First-principles data

V₈Al intermetallic [I4/mmm] / MACE-MPA-0 (machine-learned potential) / formation energy -0.06 eV per atom
rubidium strontium antimonide (RbSrSb) [P4/nmm] / HSE06 / formation energy -0.87 eV per atom
CdHgMg₂S₃Se [Amm2] / optB88-vdW (remark: doubtful: it includes the strain energy of another functional's geometry) / formation energy -1.07 eV per atom
Fe₄Co₅ intermetallic [I4/mmm] / r2SCAN+rVV10 / formation energy -0.16 eV per atom
Ge₅Si [P2₁/m] / MS1 (remark: doubtful: it includes the strain energy of another functional's geometry) / formation energy 0.02 eV per atom
BaNi2Si [R-3m] / PBEsol / formation energy -0.47 eV per atom
gadolinium zirconium oxide (Gd₂ZrO₅) [Cmcm] / SevenNet-l3i5 (machine-learned potential) / formation energy -3.43 eV per atom
magnesium hafnium arsenide (MgHfAs₂) [R-3m] / PBEsol / formation energy -0.77 eV per atom
CaSnZnCdO4 [Pm] / r²SCAN / formation energy -1.78 eV per atom
BaPt₂In intermetallic [R-3m] / AM05 (remark: doubtful: it includes the strain energy of another functional's geometry) / formation energy -0.59 eV per atom
BaPd₃Ga₄ intermetallic [P4/mmm] / LDA / formation energy -0.58 eV per atom
HfS₃SeZr [Cm] / HSE06+D3(BJ) (remark: doubtful: it includes the strain energy of another functional's geometry) / formation energy -1.77 eV per atom
strontium calcium lanthanum telluride (Sr₂CaLaTe₄) [P2/m] / r²SCAN / formation energy -1.93 eV per atom
copper gallium iron sulfide (Cu₄GaFe₃S₈) [C2] / r²SCAN (remark: not the ground state) / formation energy -0.53 eV per atom
In₇La₄Li₂MgPt₂ [P1] / MACE-MPA-0 (machine-learned potential) / formation energy -0.58 eV per atom
As₂Ca₃P [P-62m] / r²SCAN / formation energy -1.28 eV per atom
Fe₅Pt₄Pd intermetallic [P4/mmm] / HSE06 (remark: doubtful: it includes the strain energy of another functional's geometry) / formation energy -0.47 eV per atom
AgPdAuSn₄ intermetallic [P2/m] / LDA (remark: doubtful: it includes the strain energy of another functional's geometry) / formation energy -0.24 eV per atom
HfS₃Se₃Ti₂ [Cm] / PET-MAD-S 1.6 (machine-learned potential) (remark: doubtful: it includes the strain energy of another functional's geometry) / formation energy -1.50 eV per atom
MnRe5Cd2Ge4 [Cmmm] / r2SCAN+rVV10 (remark: not the ground state) / formation energy 0.32 eV per atom
Cd₂Se₃TeZn₂ [Pm] / LDA (remark: doubtful: it includes the strain energy of another functional's geometry) / formation energy -0.52 eV per atom
monazite-type BiPO4 [P21/c] / r2SCAN+rVV10 / formation energy -2.15 eV per atom; vs expt.: formation enthalpy = -1173 kJ/mol (monoclinic)
Sc2RhGeSi [C2/m] / PBEsol / formation energy -1.05 eV per atom
Ge2SnCl4F4 [C2/m] / LDA (remark: doubtful: it includes the strain energy of another functional's geometry) / formation energy -1.71 eV per atom
Al2GaB3N6 [P31m] / LDA (remark: doubtful: it includes the strain energy of another functional's geometry) / formation energy -1.16 eV per atom
cesium uranium bromide (Cs₂UBr₆) [Fm-3m] / HSE06 (remark: doubtful: it includes the strain energy of another functional's geometry) / formation energy -1.86 eV per atom
Ag₃Au₃In₄Pd₃Sn₂ [R3] / r²SCAN / formation energy -0.22 eV per atom
BaAg₅Zn₂ intermetallic [Immm] / BLYP (remark: doubtful: it includes the strain energy of another functional's geometry) / formation energy -0.15 eV per atom
Sn3Si2 [R3m] / vdW-DF2 (remark: doubtful: it includes the strain energy of another functional's geometry) / formation energy 0.22 eV per atom
Zr4PdPt3In8 [I4/mmm] / r²SCAN / formation energy -0.50 eV per atom
Ca2Zn7Cu5Ge4 [Fmm2] / r²SCAN / formation energy -0.21 eV per atom
ordered NiSe₀.₅S₁.₅ [P-3m1] / LDA (remark: doubtful: it includes the strain energy of another functional's geometry) / formation energy -0.42 eV per atom